[LDA] rhombohedral CdZnAsCl [R3m, #160], neutral Zn monovacancy, calculated in a cell of 28 atoms: computed electronic gap between occupied and empty levels = 0.000 eV
[r2SCAN] monoclinic ordered AlP0.75As0.25 (010) [Cm, #8], 9.8-Å-thick slab: surface energy γ = 0.99 J m-2
[SevenNet-l3i5 (machine-learned potential)] CrB-type YGe [Cmcm]: mean atomic volume = 23.0 A^3/atom
[PBE] 15R-ZnS (11-20), 7.7-Å-thick slab: E_vac − E_CBM = 3.62 eV [experiment: ZnS (zincblende, F-43m): electron affinity 3.9 eV]
[r2SCAN] tetragonal Na4MgTe2Cl2 [I4/mmm, #139] (remark: doubtful: it includes the strain energy of another functional's geometry): formation energy = -1.39 eV per atom
[PBE] monoclinic ZnP2O6 (001) [C2/c, #15], 9.5-Å-thick slab: surface energy γ = 0.94 J m-2
[PBEsol] tetragonal ordered W0.5Mo0.5GeSi [P4mm, #99], neutral W monovacancy, supercell size: 24 atoms, reference: pure elements: ΔEf = 2.81 eV
[vdW-DF-cx] monoclinic AlNbO4 (100) [C2/m, #12], 11.6-Å-thick slab (remark: doubtful: it includes the strain energy of another functional's geometry): surface energy γ = 1.59 J m-2